When SnGeO4 (I41md) is calculated with rigid-ion Morse (force field), the energy of mixing from SnO2 and GeO2 in the P42/mnm structure is 44.59 meV/atom.